{"formula": "Cu5In", "sg": "No. 12", "case": "biaxial ε∥ = -3%, (001) plane", "xc": "r²SCAN", "electronic DOS in a window of about ±0.2 eV centered on the Fermi energy [states/eV per atom]": 0.292, "avg. in-plane stress (+ = tension) [GPa]": -8.786}
{"formula": "ZrTaSeTe3", "sg": "No. 156", "xc": "vdW-DF3-opt2", "electronic DOS in a window of about ±0.2 eV centered on the Fermi energy [states/eV per atom]": 0.530}